r²SCAN gives Sr2C3 (space group I-43d) a light transmittance τv of a layer of thickness 10 nm under daylight illumination of 93 %, a negative of the ratio of the real to the imaginary part of the permittivity at 633 nm of 2.19, a power reflection coefficient at 633 nm of 70 % and a polarised reflectance contrast ΔR at 633 nm of 0 points.
r2SCAN+D4 predicts that NiAs-type TiSe (space group P63/mmc) has a light transmittance τv of a layer of thickness 10 nm under daylight illumination of 41 %, a chroma of 10, a CIE L* of 72, an a* (redness/greenness) of 2, a b* component in CIE L*a*b* color space of 9 and a minimum ħω_p over polarizations of 2.11 eV.
r²SCAN predicts that Ca5As3 (space group P63/mcm, #193) has a light transmittance τv of a layer of thickness 10 nm under daylight illumination of 50 %, a negative of the ratio of the real to the imaginary part of the permittivity at 555 nm of 0.00, a power reflection coefficient at 555 nm of 33 % and a polarised reflectance contrast ΔR at 555 nm of 1 points.